rhombohedral MnW3(PO4)6 in R3, rhombohedral | r2SCAN+U | net magnetic moment μ 0.21 μB per atom
hexagonal Ti6ZnSn in P-6m2, hexagonal | DFT (r2SCAN) | net magnetic moment μ 0.01 μB per atom
rhombohedral Ag7VF12 in R-3, rhombohedral | DFT (r2SCAN) | net magnetic moment μ 0.00 μB per atom
trigonal AcScPuO6 in P-31c, trigonal | r2SCAN+U | net magnetic moment μ 0.22 μB per atom